Computed values

| compound | space group | case | theory | remark | result |
|---|---|---|---|---|---|
| Ta7Cr | R-3m, #166 | - | PBEsol | - | density of states within about 0.4 eV of the Fermi level 1.228 states/eV per atom |
| Zr3C2O | C2/m, #12 | - | PBEsol | - | lowest optical phonon at the zone centre (negative if imaginary) 174.0 cm⁻¹ |
| Fe3Pt4Ni | Pmma | Cu substituting for Fe (site 2 of 3), 1 in 12 | BLYP | - | spin polarisation near the Fermi level -46.55 %; net spin moment of the cell 41.75 μB; largest spin moment on one atom 3.045 μB |
| VNi12Sb3 | P4/mmm, #123 | - | PBEsol | - | density of states within about 0.4 eV of the Fermi level 0.864 states/eV per atom; shear modulus (Hill average) 77.42 GPa; Young's modulus (Hill average) 205.9 GPa; elastic constant C11 293.8 GPa; elastic constant C12 153.6 GPa; elastic constant C13 161.7 GPa |
| Mn8Co4SiGe3 | P-43m, #215 | - | r2SCAN | - | net moment 2.22 μB/atom |
| Ga4Al4TeSe7 | P3m1, #156 | Hg_Ga center (site 2 of 4), 1 out of 16 | rVV10 | - | substitution energy 1.39 eV |
| Hf2S3Se | P21/m, #11 | free-standing 2D crystal, 3 ML | HISS | - | electron affinity 4.99 eV |
| UFeSi | Pnma, #62 | - | r2SCAN | - | density of states within about 0.4 eV of the Fermi level 1.430 states/eV per atom |
| Al2TaNbO8 | C2, #5 | V_Al^0 center (site 1 of 2), pure-element reservoirs, 24-atom supercell | PBEsol | - | defect formation energy 11.93 eV |
| AcScO3 | Imma, #74 | Ac_Sc^0 center, pure-element reservoirs, 30-atom supercell | HSE06 | - | defect formation energy 4.62 eV |
| SrPdAg | Imma, #74 | - | HSE06 | - | elastic Debye temperature 214.4 K |
| CaCoPdGe2 | I-4m2, #119 | - | PBEsol | - | density of states within about 0.4 eV of the Fermi level 0.618 states/eV per atom; spin polarisation near the Fermi level 3.14 %; largest spin moment on one atom 0.631 μB |
| MgHgSe2 | P1 | neutral Hg vacancy (site 1 of 2), 32-atom cell | optB88-vdW | - | theoretical widest gap near the Fermi level 0.733 eV; theoretical gap between filled and empty levels 0.733 eV |
| HfCu2Al | P63/mmc, #194 | Ge_Al center, 1 out of 8 | vdW-DF3-opt1 | doubtful: it includes the strain energy of another functional's geometry | substitution energy 0.21 eV |
| ScNiCu | Cmcm | (100) surface, 5.9 Å film | r2SCAN | - | work function 4.01 eV |
| Ta5Ru6Pt | Immm, #71 | (010) slab, thickness t = 10.2 Å | r2SCAN | - | surface energy 2.59 J/m2 |